compound; system; functional; remark; result
amorphous In-Ga-Zn oxide (In:Ga:Zn = 4:2:3); O atom (bonded to 1 In, 1 Ga and 2 Zn at 1.85 to 2.24 Å), defect-free, quenched sample 5; r2SCAN with semicore states; "such values missed their lab check; a learned potential made the glass"; ¹⁷O quadrupolar coupling constant C_Q -2.40 MHz
amorphous InGaZnO4 cooled from the melt at 270 K/ps; "O atom (bonded to 3 In and 1 Zn; to 3 In and 2 Zn without the defect; 3.16 Å from the defect) at an O vacancy (charge 0; the missing O was bonded to 2 In and 2 Zn; nearest metals In at 1.4 Å, Zn at 2.0 Å, Zn at 2.0 Å, Zn at 3.3 Å and Ga at 3.3 Å)"; HSE06 on r2SCAN geometries; "such values missed their lab check; a learned potential made the glass; the structure isn't a minimum in HSE06; includes a lasting rearrangement of the glass"; ¹⁷O quadrupolar coupling constant C_Q -1.96 MHz
amorphous multicomponent oxide with In, Ga and Zn cations in a mole ratio of 1:3:6; "O atom (bonded to 2 In and 1 Zn; 3.69 Å from the defect) at an O vacancy (charge 0; the missing O was bonded to 1 In, 1 Ga and 1 Zn; nearest metals Ga at 1.7 Å, In at 1.8 Å, Zn at 2.5 Å, Zn at 3.3 Å and Zn at 3.5 Å)"; HSE06 on r2SCAN geometries; "such values missed their lab check; a learned potential made the glass"; ¹⁷O quadrupolar coupling constant C_Q 4.90 MHz
In2O3 with an amorphous structure; O atom (bonded to 3 In at 2.06 to 2.08 Å), non-defective cell, melt-quench realization 2; r2SCAN meta-GGA; "such values missed their lab check; a learned potential made the glass"; "¹⁷O quadrupolar coupling constant C_Q 5.04 MHz; ηQ 0.66"
indium gallium oxide (amorphous, 1 In per 1 Ga); O atom (bonded to 1 In and 2 Ga at 1.85 to 2.11 Å), non-defective cell, melt-quench realization 2; r2SCAN meta-GGA; "such values missed their lab check; a learned potential made the glass"; "¹⁷O quadrupolar coupling constant C_Q 4.85 MHz; ηQ 0.52"
Ga2O3 with an amorphous structure; "O atom (bonded to 4 Ga; to 3 Ga without the defect; 2.99 Å from the defect) at an O vacancy (charge 0; the missing O was bonded to 3 Ga; nearest metals Ga at 1.4 Å, Ga at 1.5 Å, Ga at 2.3 Å, Ga at 3.2 Å and Ga at 3.6 Å)"; LAK on r2SCAN geometries; "such values missed their lab check; a learned potential made the glass"; ¹⁷O quadrupolar coupling constant C_Q -3.00 MHz
amorphous In-Ga-Zn oxide (In:Ga:Zn = 2:1:1); "O atom (bonded to 3 In and 1 Zn; 3.24 Å from the defect) at interstitial H (charge -1; as a hydroxyl; nearest metals Ga at 2.4 Å, In at 2.5 Å, In at 2.6 Å, Zn at 2.7 Å and In at 3.0 Å)"; HSE06 on r2SCAN geometries; "such values missed their lab check; a learned potential made the glass; it may ionize in a larger cell; metals trap two of the electrons, and in HSE06 such forms are almost never as stable as charge +1"; ¹⁷O quadrupolar coupling constant C_Q 1.93 MHz
amorphous multicomponent oxide with In, Ga and Zn cations in a mole ratio of 1:4:1; "O atom (bonded to 1 In and 2 Ga; 2.59 Å from the defect) at an O vacancy holding one H (charge +1; as H on metal; the missing O was bonded to 3 Ga; nearest metals Ga at 1.8 Å, Ga at 2.3 Å, Ga at 2.8 Å, Ga at 3.0 Å and Ga at 3.1 Å)"; LAK on r2SCAN geometries; "such values missed their lab check; a learned potential made the glass"; ¹⁷O quadrupolar coupling constant C_Q 6.16 MHz
amorphous multicomponent oxide with In, Ga and Zn cations in a mole ratio of 3:1:1; "O atom (bonded to 2 In and 1 Ga; 3.45 Å from the defect) at interstitial H (charge -1; as a hydroxyl; nearest metals In at 2.7 Å, In at 2.8 Å, In at 2.9 Å, Ga at 2.9 Å and Zn at 3.1 Å)"; HSE06 on r2SCAN geometries; "such values missed their lab check; a learned potential made the glass; it may ionize in a larger cell; metals trap two of the electrons, and in HSE06 such forms are almost never as stable as charge +1; includes a lasting rearrangement of the glass"; ¹⁷O quadrupolar coupling constant C_Q 5.87 MHz
indium gallium oxide (amorphous, 1 In per 5 Ga); "O atom (bonded to 3 Ga; 2.58 Å from the defect) at an O vacancy (charge 0; the missing O was bonded to 3 Ga; nearest metals Ga at 1.5 Å, Ga at 1.6 Å, Ga at 2.2 Å, Ga at 3.5 Å and Ga at 3.9 Å)"; r2SCAN meta-GGA; "such values missed their lab check; a learned potential made the glass"; "¹⁷O quadrupolar coupling constant C_Q 6.07 MHz; ηQ 0.16"
amorphous multicomponent oxide with In, Ga and Zn cations in a mole ratio of 2:3:1; O atom (bonded to 1 In and 2 Ga at 1.84 to 2.16 Å), non-defective cell, melt-quench realization 2; LAK on r2SCAN geometries; "such values missed their lab check; a learned potential made the glass"; ¹⁷O quadrupolar coupling constant C_Q 5.95 MHz
amorphous In-Ga-Zn oxide (In:Ga:Zn = 10:1:1); "O atom (bonded to 3 In; 2.51 Å from the defect) at an O vacancy (charge +2; the missing O was bonded to 4 In; nearest metals In at 2.2 Å, In at 2.5 Å, In at 2.6 Å, In at 2.6 Å and In at 3.7 Å)"; r2SCAN meta-GGA; "such values missed their lab check; a learned potential made the glass"; "¹⁷O quadrupolar coupling constant C_Q 6.14 MHz; ηQ 0.20"
amorphous In-Zn oxide (In:Zn = 1:1); O atom (bonded to 3 In and 1 Zn at 1.93 to 2.50 Å), defect-free, quenched sample 2; LAK on r2SCAN geometries; "such values missed their lab check; a learned potential made the glass"; ¹⁷O quadrupolar coupling constant C_Q 2.54 MHz
amorphous In-Zn oxide (In:Zn = 1:5); "O atom (bonded to 2 In and 2 Zn; 2.71 Å from the defect) at an O vacancy (charge 0; the missing O was bonded to 4 Zn; nearest metals Zn at 1.7 Å, Zn at 1.9 Å, Zn at 2.1 Å, Zn at 2.8 Å and Zn at 2.9 Å)"; r2SCAN meta-GGA; "such values missed their lab check; a learned potential made the glass; it may ionize in a larger cell"; "¹⁷O quadrupolar coupling constant C_Q 3.33 MHz; ηQ 0.57"
amorphous multicomponent oxide with In, Ga and Zn cations in a mole ratio of 1:1:4; O atom (bonded to 2 In and 1 Ga at 1.87 to 2.17 Å), non-defective cell, melt-quench realization 1; LAK on r2SCAN geometries; "such values missed their lab check; a learned potential made the glass"; ¹⁷O quadrupolar coupling constant C_Q 3.53 MHz
gallium zinc oxide (amorphous, 1 Ga per 1 Zn); "O atom (bonded to 2 Ga and 2 Zn; 2.53 Å from the defect) at an O vacancy holding two H (charge 0; as two H on metals; the missing O was bonded to 2 Ga and 2 Zn; nearest metals Ga at 1.9 Å, Zn at 2.3 Å, Zn at 2.7 Å, Zn at 3.0 Å and Ga at 3.0 Å)"; r2SCAN meta-GGA; "such values missed their lab check; a learned potential made the glass"; "¹⁷O quadrupolar coupling constant C_Q -3.50 MHz; ηQ 0.69"
amorphous multicomponent oxide with In, Ga and Zn cations in a mole ratio of 2:1:3; "O atom (bonded to 2 In and 2 Zn; 2.63 Å from the defect) at interstitial H (charge -1; as H on metal; nearest metals In at 1.8 Å, In at 2.5 Å, In at 2.9 Å, In at 3.2 Å and Zn at 3.3 Å)"; r2SCAN meta-GGA; "such values missed their lab check; a learned potential made the glass; usually not the lowest form at this charge; the sign means little, as η is near 1"; "¹⁷O quadrupolar coupling constant C_Q 2.38 MHz; ηQ 0.91"
gallium zinc oxide (amorphous, 5 Ga per 1 Zn); "O atom (neighbours Ga at 1.82 Å (which has 5 O), Ga at 1.83 Å (5 O), Zn at 1.97 Å (4 O); 2.44 Å from the defect) at an O vacancy holding two H (charge 0; as two H on metals; the missing O was bonded to 2 Ga and 2 Zn; nearest metals Zn at 1.8 Å, Ga at 2.0 Å, Ga at 2.1 Å, Zn at 2.3 Å and Ga at 3.3 Å)"; r2SCAN meta-GGA; "such values missed their lab check; a learned potential made the glass"; "¹⁷O quadrupolar coupling constant C_Q 5.20 MHz; ηQ 0.39"
amorphous multicomponent oxide with In, Ga and Zn cations in a mole ratio of 1:2:1; "O atom (bonded to 3 Ga; 2.67 Å from the defect) at an O vacancy holding two H (charge +2; as one H on metal and a hydroxyl; the missing O was bonded to 1 In, 2 Ga and 1 Zn; nearest metals Zn at 1.8 Å, In at 2.0 Å, Ga at 2.4 Å, Ga at 2.8 Å and Ga at 3.2 Å)"; HSE06 on r2SCAN geometries; "such values missed their lab check; a learned potential made the glass; includes a lasting rearrangement of the glass"; ¹⁷O quadrupolar coupling constant C_Q 5.28 MHz
amorphous multicomponent oxide with In, Ga and Zn cations in a mole ratio of 1:1:2; O atom (bonded to 2 Ga and 1 Zn at 1.81 to 1.91 Å), non-defective cell, melt-quench realization 4; r2SCAN meta-GGA; "such values missed their lab check; a learned potential made the glass"; "¹⁷O quadrupolar coupling constant C_Q 5.90 MHz; ηQ 0.18"
amorphous In-Ga-Zn oxide (In:Ga:Zn = 5:1:3); "O atom (bonded to 1 In and 3 Zn; 2.95 Å from the defect) at interstitial H (charge -1; as H on metal; nearest metals Zn at 1.6 Å, Zn at 1.7 Å, Zn at 2.9 Å, In at 2.9 Å and Ga at 3.0 Å)"; HSE06 on r2SCAN geometries; "such values missed their lab check; a learned potential made the glass; usually not the lowest form at this charge; the sign means little, as η is near 1"; ¹⁷O quadrupolar coupling constant C_Q -2.04 MHz
gallium zinc oxide (amorphous, 1 Ga per 5 Zn); "O atom (bonded to 1 Ga and 3 Zn; 3.02 Å from the defect) at interstitial H (charge -1; as H on metal; nearest metals Zn at 1.6 Å, Zn at 1.7 Å, Zn at 3.2 Å, Zn at 3.2 Å and Zn at 3.2 Å)"; LAK on r2SCAN geometries; "such values missed their lab check; a learned potential made the glass; usually not the lowest form at this charge; the sign means little, as η is near 1"; ¹⁷O quadrupolar coupling constant C_Q -2.72 MHz
gallium zinc oxide (amorphous, 1 Ga per 2 Zn); "O atom (bonded to 3 Zn; 2.51 Å from the defect) at an O vacancy (charge +2; the missing O was bonded to 1 Ga and 3 Zn; nearest metals Ga at 2.1 Å, Zn at 2.2 Å, Zn at 2.4 Å, Zn at 3.1 Å and Zn at 3.1 Å)"; r2SCAN meta-GGA; "such values missed their lab check; a learned potential made the glass"; "¹⁷O quadrupolar coupling constant C_Q 4.59 MHz; ηQ 0.78"
amorphous multicomponent oxide with In, Ga and Zn cations in a mole ratio of 3:2:1; "O atom (bonded to 3 In and 1 Ga; 3.96 Å from the defect) at interstitial H (charge +1; as a hydroxyl; nearest metals In at 2.6 Å, Ga at 2.6 Å, In at 2.8 Å, In at 3.1 Å and In at 3.1 Å)"; HSE06 on r2SCAN geometries; "such values missed their lab check; a learned potential made the glass; includes a lasting rearrangement of the glass"; ¹⁷O quadrupolar coupling constant C_Q 1.82 MHz